tetragonal Ca₆MnBi₃N₂ (I4/mmm) by r2SCAN+rVV10 => enthalpy of formation -1.07 eV atom⁻¹